| compound | space group | case | method | result | expt. |
|---|---|---|---|---|---|
| monoclinic Cr2Br7Cl | Cm | same cell size and shape as Mo2Br7Cl | r2SCAN | largest single-site spin moment (m_max) 2.809 μB | - |
| tetragonal HfVF6 | I4/mmm | - | PBEsol | largest single-site spin moment (m_max) 2.609 μB | - |
| cubic SrCu3Ge4O12 | Im-3 | same cell size and shape as SrCu3Sn4O12 | HSE06 | largest single-site spin moment (m_max) 0.738 μB | - |
| tetragonal UNI | P4/nmm | - | LDA | largest single-site spin moment (m_max) 1.746 μB | - |
| tetragonal Sr2HfNiO6 | P4/mmm | biaxially strained by -0.75% in the (110) plane | r2SCAN | largest single-site spin moment (m_max) 0.640 μB; strain energy per atom 1.560 meV atom⁻¹; average of the two in-plane principal stresses (tension taken as positive) -2.481 GPa | - |
| hexagonal HoCo3B2 | P6/mmm | - | HISS | largest single-site spin moment (m_max) 3.724 μB | HoCo3B2 (phase not stated): ordered moment = 5.08 μB (for Ho, 4.5 K, neutron diffraction) |
| MgMoF6 | P-31c | -0.8% biaxial strain in the (0001) plane | r2SCAN | largest single-site spin moment (m_max) 1.288 μB; strain energy per atom 0.300 meV atom⁻¹; average of the two in-plane principal stresses (tension taken as positive) -0.480 GPa | - |
| GdCN2F | Cmcm | on the lattice of LaCN2F | r2SCAN+SOC | largest single-site spin moment (m_max) 6.711 μB; largest single-atom μ_orb (magnitude) 0.005 μB | - |
| rhombohedral LiOsCl6 | R-3m | 1 GPa | MGGAC | largest single-site spin moment (m_max) 2.104 μB | - |
| monoclinic SrCaFeN2 | C2/m | -2.25% strain along the [100] axis, no transverse cell relaxation | MS2 | largest single-site spin moment (m_max) 2.642 μB | - |
| rhombohedral PbFeC2O6 | R-3m | - | B1WC | largest single-site spin moment (m_max) 3.664 μB | - |
| monoclinic Mn2GeCl6 | C2/m | same cell size and shape as Mn2GeBr6 | HSE06 | largest single-site spin moment (m_max) 4.594 μB | - |
| orthorhombic LiCuCl3 | Cmc21 | - | HSE06+D3(BJ) | largest single-site spin moment (m_max) 0.654 μB | - |
| rhombohedral FeZnGe2O6 | R3 | - | HSE06 | largest single-site spin moment (m_max) 3.690 μB | - |
| trigonal Rb3ErV2O8 | P-3m1 | same cell size and shape as K3ErV2O8 | PBEsol | largest single-site spin moment (m_max) 2.883 μB | - |
| rhombohedral TlFeCl6 | R-3 | collinear up-up-down state | LDA+U | largest single-site spin moment (m_max) 3.916 μB; energy relative to the FM-initialized state -12.07 meV per Fe atom | - |